Computed values

Compound, System, Method, Remark, Result
HF on fluorinated cubic bixbyite In2O3(111) with F_br at 3.4 nm⁻², "intact molecule, surface coverage 0.56 nm^-2", r2SCAN+rVV10, "partly dissociated, with a bond stretched by over 18%; at best metastable, as a reacted form is lower in r2SCAN+rVV10; a bond of the surface opens", d_min(F_ads-In_surf) 2.11 Å; d_min(H_ads-F_surf) 1.09 Å; shortest H···F hydrogen-bond distance (surface F-H donor) 1.18 Å; largest change in F–H bond distance upon adsorption 0.256 Å
F2/InP(110) adsorption system with a bare substrate, "coverage 0.68 per nm², reacted: split into F (on P) and F (on In), 1 F-F bond opened", r2SCAN+rVV10, -, d_min(F_ads-In_surf) 1.98 Å; d_min(F_ads-P_surf) 1.62 Å